Simulation summary

- InZn2 (space group C2/m, monoclinic): DFT (PBEsol) mean bond length between the Zn site and its 13 nearest neighbours 2.974 angstrom